compound  system  functional  remark  result
ZrO2(-111) (monoclinic, hydroxylated, bridging OH at 4.5 nm⁻²)  surface Zr atom (bonded to 6 O; 1.4 Å below the adsorbate-free surface's top heavy atom) beside intact adsorbed EtCOOH, coverage 0.75 per nm²  HSE06 ΔSCF on r²SCAN+rVV10 geometries  its lab check passed, but had no case like this; at best metastable, as a reacted form is lower; a bond of the surface opens; less sure for a transition metal in a compound  Zr 3d5/2 core-level shift with respect to the substrate line 0.33 eV
clean CoSi2(111) with the surface stacking sequence Si/Co/Si  Zr atom (bonded to 3 N and C, and to 3 Co of the surface) of intact adsorbed ZrCp(NMe2)3, coverage 0.91 per nm²  RPBE ΔSCF on r²SCAN+rVV10 geometries  not checked against measurements; partly dissociated, with a bond stretched by over 18%; less sure for a transition metal in a compound  core-level Zr 3d5/2 binding-energy shift (relative to Zr bonded to 3 N and 5 C in gaseous ZrCp(NMe2)3, after adding the adsorbate-free surface's work function) 0.21 eV